Computed values

Calculations on Au3Ag2In in No. 187 with r2SCAN yield a lattice constant a of 2.997 angstrom and a lattice constant c of 14.15 angstrom. Calculations on the (010) surface plane of AuSb in No. 62 (7.6-Å-thick slab) with r2SCAN (remark: doubtful) yield an E_surf of 0.64 J m-2. Calculations on the (100) surface plane of LaBiO2Te in No. 107 (6.1-Å-thick slab) with HSE03 (remark: doubtful: it includes the strain energy of another functional's geometry) yield an E_surf of 0.87 J m-2. Calculations on Ru4Al7Sb in No. 2 (closely spaced impurity pair) with LDA (remark: doubtful: it includes the strain energy of another functional's geometry) yield a pairwise interaction energy ΔE_int (positive = repulsive) of -0.288 eV.